DFT results

Task: estimate the PBE0-D3(BJ)//ωB97X-D3(BJ) result for the gas-phase oxidative addition Mo(CH2CHCH2)Cp(CO) + H2 → MoH2(CH2CHCH2)Cp(CO) (remark: the same calculation in ωB97M-V missed its lab check on transition metals' reaction enthalpies).
Answer: reaction enthalpy at 298 K -99.9 kJ/mol

Q: What does r2SCAN with semicore states give for an O atom (bonded to 2 In and 2 Zn at 1.98 to 2.17 Å) in amorphous oxide of In and Zn in the atomic ratio 5:1 (defect-free, quenched sample 1) (remark: such values missed their lab check; a learned potential made the glass)?
A: The quadrupole coupling C_Q of ¹⁷O is -2.25 MHz.

Q: What does HSE06 give for a vacant N site in sinoite (Si2N2O) (net spin 0 μB at charge -1 and 1 μB at charge -2)?
A: The transition level above valence band (-1/-2) is 6.13 eV and the transition level below conduction band (-1/-2) is 0.47 eV.

Q: What does r2SCAN-D4//PBE0-D3(BJ) give for the gas-phase reaction Cu(acac)2 → Cu(acac) + acac (acac: acetylacetonate) (remark: not checked against measurements)?
A: The reaction enthalpy at 298 K is 331.1 kJ/mol.